bixbyite In2O3 in Ia-3, Br on O's site, charge +2, spin 1/2, about C1 symmetry, nucleus: In with 5 O at 2.06 to 2.22 Å and 1 Br at 2.97 Å, 5.12 Å from the atom with the most spin by HSE06 hybrid DFT => e²Qq/h of ¹¹⁵In 153 MHz, quadrupolar asymmetry parameter η$_Q$ 0.86, Voronoi spin population of the atom 0.005 electrons, PAW-sphere s spin population of the atom -0.002 electrons, p contribution to the site's PAW-sphere spin magnetisation -0.001 electrons, integrated d spin density inside the atomic PAW sphere 0.002 electrons
ZnGaInO$_4$ in P2/m, O monovacancy ($\mathrm{V_{O}}$), Ga and Zn ordered in rows, charge +1, spin 1/2, on the O site with 3 In and 1 Zn at a mean 2.12 Å, about Cs symmetry, nucleus: In with 5 O at 2.12 to 2.20 Å, with the most spin by DD-PBE0 on HSE06 geometries (remark: this charge is never the stable one) => e²Qq/h of ¹¹⁵In 174 MHz, Voronoi spin population of the atom 0.150 electrons